First-principles data

| Compound | Symmetry | Case | Functional | Remark | Result |
|---|---|---|---|---|---|
| cubic BAs | F-43m | Ga on B's site, in the growth that favours it most, with chemical potentials relative to the elements of -0.9 eV for Ga and -0.24 eV for B | r²SCAN with HSE06 band edges | not checked against measurements | E_f(q = 0, EF = E_VBM) 1.67 eV; formation energy with the Fermi level at midgap 1.67 eV |
| InN (indium mononitride) | - | substitutional Ge impurity at the In site, at chemical potentials of -0.1 eV (Ge) and 0 eV (In) with respect to the elemental reference phases | r²SCAN with HSE06 band edges | an unsure finite-size correction; not checked against measurements | E_f(q = +1, EF = E_VBM) -1.70 eV; formation energy with the Fermi level at midgap -1.36 eV |
| alpha-aluminium trifluoride | R-3c, No. 167 | substitutional W impurity at the Al site, dopant-favourable growth limit, (Δμ_W, Δμ_Al) = (0, -5.36) eV with respect to the elements | r²SCAN with HSE06 band edges | not checked against measurements | E_f(q = +1, EF = E_VBM) -3.73 eV; E_f(q = 0, EF = E_VBM) 1.78 eV; E_f(q = -1, EF = E_VBM) 11.53 eV; formation energy with the Fermi level at midgap 1.53 eV |
| ZrO2 (zirconium(IV) oxide) | P42/nmc, No. 137 | substitutional La impurity at the Zr site, dopant-favourable growth limit, (Δμ_La, Δμ_Zr) = (-8.09, -8.96) eV with respect to the elements | r²SCAN with HSE06 band edges | not checked against measurements | E_f(q = -1, EF = E_VBM) 3.69 eV; formation energy with the Fermi level at midgap 0.84 eV |
| rhombohedral diantimony tritelluride | R-3m, No. 166 | substitutional P impurity at the Te site, 6c Wyckoff site, 3-fold coordinated by antimony at 3.00 Å on average, optimal growth conditions for incorporation, phosphorus and tellurium chemical potentials of 0 and -0.22 eV relative to the pure elements | r²SCAN+rVV10 with HSE06 band edges + a hydrogenic model with r²SCAN's band mass | an unsure finite-size correction; not checked against measurements | E_f(q = 0, EF = E_VBM) 0.62 eV |
| ferroelectric LiNbO3 | R3c | interstitial Ta, with the pure elements as reservoirs | DFT-HSE06 | a lower state may be missing; a hybrid suits this metal reservoir poorly; not checked against measurements | E_f(q = +3, EF = E_VBM) -10.89 eV |
| zinc-blende GaP | F-43m | F on P's site, in the growth that favours it most, with chemical potentials relative to the elements of -3.88 eV for F and -1.05 eV for P | r²SCAN with HSE06 band edges | not checked against measurements | E_f(q = +2, EF = E_VBM) 0.71 eV; E_f(q = +1, EF = E_VBM) 1.55 eV; E_f(q = 0, EF = E_VBM) 2.19 eV; formation energy with the Fermi level at midgap 2.19 eV |
| ferroelectric lithium metatantalate | - | Mo interstitial defect, μi = μi(pure element) for every species | DFT-HSE06 | a lower state may be missing; a hybrid suits this metal reservoir poorly; not checked against measurements | E_f(q = 0, EF = E_VBM) 4.31 eV |
| zincblende carborundum | - | substitutional Au impurity at the Si site, dopant-favourable growth limit, (Δμ_Au, Δμ_Si) = (0, -0.59) eV with respect to the elements | r²SCAN with HSE06 band edges | not checked against measurements | E_f(q = +1, EF = E_VBM) 5.05 eV; E_f(q = 0, EF = E_VBM) 5.87 eV; E_f(q = -1, EF = E_VBM) 7.72 eV; E_f(q = -2, EF = E_VBM) 10.08 eV; formation energy with the Fermi level at midgap 5.87 eV |
| Pb2ZrTiO6 (lead zirconate titanate 50/50) | R3m, No. 160 | substitutional S impurity at the O site, 9b site, nearest neighbors 1 Ti + 1 Zr, mean bond length 2.05 Å, growth limit giving the lowest formation energy, Δμ(S) = -0.92 eV and Δμ(O) = -2.09 eV vs. the elemental phases | r²SCAN with HSE06 band edges | an unsure finite-size correction; not checked against measurements | E_f(q = +6, EF = E_VBM) -5.16 eV |
| α-trisilicon tetranitride | - | substitutional As impurity at the N site, 6c Wyckoff site, 3-fold coordinated by silicon at 1.73 Å on average, optimal growth conditions for incorporation, arsenic and nitrogen chemical potentials of -0.09 and -2.11 eV relative to the pure elements | r²SCAN with HSE06 band edges | not converged with the cell's size; not checked against measurements | E_f(q = +2, EF = E_VBM) 1.90 eV; E_f(q = +1, EF = E_VBM) 2.80 eV; E_f(q = 0, EF = E_VBM) 4.16 eV; E_f(q = -1, EF = E_VBM) 9.41 eV; E_f(q = -2, EF = E_VBM) 14.18 eV; formation energy with the Fermi level at midgap 4.16 eV |
| Al7GaN8 | Cm, No. 8 | substitutional C impurity at the N site, ordered alloy, 2a site coordinated by 3 Al and 1 Ga at an average distance of 1.91 Å, under the growth conditions most favorable for this defect, Δμ_C = 0 eV and Δμ_N = -1.3 eV relative to the elemental phases | r²SCAN with HSE06 band edges | an unsure finite-size correction; not checked against measurements | E_f(q = +5, EF = E_VBM) 2.68 eV; E_f(q = +4, EF = E_VBM) 2.70 eV |
| h-boron nitride | P63/mmc, No. 194 | substitutional Pd impurity at the B site, μi = μi(pure element) for every species | DFT-HSE06 | a hybrid suits this metal reservoir poorly; not checked against measurements | E_f(q = -3, EF = E_VBM) 20.97 eV |
| InAs (indium monoarsenide) | - | substitutional Ti impurity at the In site, dopant-favourable growth limit, (Δμ_Ti, Δμ_In) = (-1.46, 0) eV with respect to the elements | r²SCAN+rVV10 with HSE06 band edges + a hydrogenic model with r²SCAN's band mass | not checked against measurements | E_f(q = 0, EF = E_VBM) 1.43 eV |
| rutile magnesium difluoride | - | P interstitial defect, best-case growth conditions for incorporation, μ_P = 0 eV with the elemental standard state as zero | r²SCAN with HSE06 band edges | a lower state may be missing; not checked against measurements | E_f(q = +1, EF = E_VBM) 1.60 eV; E_f(q = 0, EF = E_VBM) 7.45 eV; E_f(q = -1, EF = E_VBM) 13.93 eV; E_f(q = -2, EF = E_VBM) 22.01 eV; formation energy with the Fermi level at midgap 6.34 eV |
| HfZrO4 (hafnium zirconate) | P-1, No. 2 | substitutional P impurity at the O site, ordered alloy, Wyckoff position 2i with 1 Hf, 2 Zr and 1 O neighbors at an average distance of 2.20 Å, most favorable growth conditions for this defect, Δμ_P = 0 eV, Δμ_O = -3.99 eV | r²SCAN with HSE06 band edges | an unsure finite-size correction; not checked against measurements | E_f(q = +5, EF = E_VBM) -9.88 eV; E_f(q = +4, EF = E_VBM) -6.77 eV |
| Ta3N5 | Cmcm | Cu on Ta's site, on the 8f site with 6 N neighbours at a mean 2.09 Å, with chemical potentials relative to the elements of 0 eV for Cu and -1.68 eV for Ta | r²SCAN with HSE06 band edges | not checked against measurements | E_f(q = -4, EF = E_VBM) 11.81 eV; formation energy with the Fermi level at midgap 6.01 eV |
| monoclinic hafnium(IV) oxide | P21/c, No. 14 | Cr interstitial defect, μi = μi(pure element) for every species | DFT-HSE06 | a lower state may be missing; a hybrid suits this metal reservoir poorly; not checked against measurements | E_f(q = 0, EF = E_VBM) 4.46 eV; E_f(q = -1, EF = E_VBM) 9.81 eV |
| rhombohedral moly disulfide | - | Al interstitial defect, best-case growth conditions for incorporation, μ_Al = -1.21 eV with the elemental standard state as zero | r²SCAN+rVV10 with HSE06 band edges | a lower state may be missing; an unsure finite-size correction; not checked against measurements | E_f(q = +3, EF = E_VBM) 1.04 eV |
| wurtzite AlN | P63mc | Ir on Al's site, in the growth that favours it most, with chemical potentials relative to the elements of 0 eV for Ir and -2.23 eV for Al | r²SCAN with HSE06 band edges | an unsure finite-size correction; not checked against measurements | E_f(q = +3, EF = E_VBM) 1.77 eV; E_f(q = -3, EF = E_VBM) 18.36 eV; E_f(q = -4, EF = E_VBM) 23.91 eV |
| tetragonal PbTiO3 | P4mm | interstitial Ru, in the growth that favours it most, with chemical potentials relative to the elements of 0 eV for Ru | r²SCAN with HSE06 band edges | a lower state may be missing; an unsure finite-size correction; not checked against measurements | E_f(q = +6, EF = E_VBM) -1.45 eV; E_f(q = +5, EF = E_VBM) -1.48 eV; E_f(q = +4, EF = E_VBM) -1.49 eV |
| rutile germanium(IV) oxide | P42/mnm, No. 136 | W interstitial defect, best-case growth conditions for incorporation, μ_W = -1.15 eV with the elemental standard state as zero | r²SCAN with HSE06 band edges | a lower state may be missing; the guest may have taken a host atom's site; an unsure finite-size correction; not checked against measurements | E_f(q = +6, EF = E_VBM) -5.57 eV; E_f(q = +5, EF = E_VBM) -4.24 eV |
| cadmoselite (cadmium(II) selenide) | - | Co interstitial defect, best-case growth conditions for incorporation, μ_Co = 0 eV with the elemental standard state as zero | r²SCAN+rVV10 with HSE06 band edges | a lower state may be missing; not checked against measurements | E_f(q = +2, EF = E_VBM) -0.04 eV; E_f(q = +1, EF = E_VBM) 0.56 eV; formation energy with the Fermi level at midgap 1.35 eV |
| Cu2O (red copper oxide) | Pn-3m, No. 224 | Ar interstitial defect, best-case growth conditions for incorporation, μ_Ar = 0 eV with the elemental standard state as zero | r²SCAN with HSE06 band edges | a lower state may be missing; not checked against measurements | E_f(q = 0, EF = E_VBM) 3.48 eV |
| 2H-molybdenum(IV) telluride | - | substitutional Si impurity at the Te site, dopant-favourable growth limit, (Δμ_Si, Δμ_Te) = (-0.59, -0.3) eV with respect to the elements | r²SCAN+rVV10 with HSE06 band edges | not checked against measurements | E_f(q = 0, EF = E_VBM) 1.92 eV; formation energy with the Fermi level at midgap 1.92 eV |
| Si (elemental silicon) | - | Ar interstitial defect, best-case growth conditions for incorporation, μ_Ar = 0 eV with the elemental standard state as zero | r²SCAN with HSE06 band edges | a lower state may be missing; not checked against measurements | E_f(q = 0, EF = E_VBM) 6.60 eV; formation energy with the Fermi level at midgap 6.60 eV |
| 2H-WS2 | P63/mmc | Ir on W's site, in the growth that favours it most, with chemical potentials relative to the elements of -0.39 eV for Ir and -1.54 eV for W | r²SCAN+rVV10 with HSE06 band edges | the defect may not keep this charge in a larger cell; not checked against measurements | E_f(q = +3, EF = E_VBM) 3.56 eV; E_f(q = +2, EF = E_VBM) 3.11 eV |
| zincblende GeSi | - | substitutional Rh impurity at the Ge site, dopant-favourable growth limit, (Δμ_Rh, Δμ_Ge) = (-1.72, 0) eV with respect to the elements | r²SCAN with HSE06 band edges | not checked against measurements | E_f(q = +1, EF = E_VBM) 1.75 eV; E_f(q = 0, EF = E_VBM) 2.11 eV; E_f(q = -2, EF = E_VBM) 4.15 eV; E_f(q = -3, EF = E_VBM) 5.83 eV; formation energy with the Fermi level at midgap 2.11 eV |
| wurtzite BeO | P63mc | Sb on Be's site, with the pure elements as reservoirs | DFT-HSE06 | not checked against measurements | E_f(q = -1, EF = E_VBM) 18.78 eV; E_f(q = -2, EF = E_VBM) 26.25 eV; E_f(q = -3, EF = E_VBM) 33.86 eV |
| hexagonal lanthanum sesquioxide | - | Pt interstitial defect, best-case growth conditions for incorporation, μ_Pt = 0 eV with the elemental standard state as zero | r²SCAN with HSE06 band edges | a lower state may be missing; an unsure finite-size correction; not checked against measurements | E_f(q = +4, EF = E_VBM) -4.12 eV |
| zincblende aluminum monophosphide | - | substitutional Sn impurity at the P site, dopant-favourable growth limit, (Δμ_Sn, Δμ_P) = (0, -1.49) eV with respect to the elements | r²SCAN with HSE06 band edges | the defect may not keep this charge in a larger cell; an unsure finite-size correction; not checked against measurements | E_f(q = +3, EF = E_VBM) 1.42 eV |
| B-ditantalum pentoxide | - | Fe interstitial defect, best-case growth conditions for incorporation, μ_Fe = 0 eV with the elemental standard state as zero | r²SCAN with HSE06 band edges | a lower state may be missing; not checked against measurements | E_f(q = +4, EF = E_VBM) -9.55 eV; E_f(q = +3, EF = E_VBM) -8.53 eV; E_f(q = +2, EF = E_VBM) -5.88 eV; E_f(q = +1, EF = E_VBM) -2.15 eV; E_f(q = 0, EF = E_VBM) 1.97 eV; formation energy with the Fermi level at midgap -1.42 eV |